DFT results

B3PW91 run on La2YScO6 (P-6m2), -3% uniaxial strain along [0001] finished: calculated bandgap = 3.41 eV
MACE-MPA-0 (machine-learned potential) run on La2Fe2Al2C (C2/m) (remark: doubtful: it relaxed to a cell whose proportions differ from the given one's by over 8%) finished: formation energy = -0.31 eV atom⁻¹
SevenNet-l3i5 (machine-learned potential) run on CaZrPb2O6 (F-43m) finished: lowest zone-center optical phonon frequency (negative if imaginary) = -210.8 cm^-1
EV93 run on Ni3AuSn2 (P6/mmm) finished: calculated bandgap = 0.00 eV
PBEsol run on Al13P2 (R-3m) finished: electronic density of states near the Fermi level (within about 0.4 eV) = 0.345 states/eV per atom
PBEsol+D3(BJ) run on LiCd2GaTe4 (I-42m) finished: electron effective mass = 0.13 mₑ
HSE12 run on S2As2O9 (P21/c), at 0.5 GPa finished: calculated smallest valence-to-conduction band gap at the same k-point = 6.542 eV, hole effective mass (harmonic mean over directions) = 1.949 mₑ
SevenNet-0+D3(BJ) (machine-learned potential) run on WMo3S6Se2 (Imm2) finished: formation energy = -0.95 eV atom⁻¹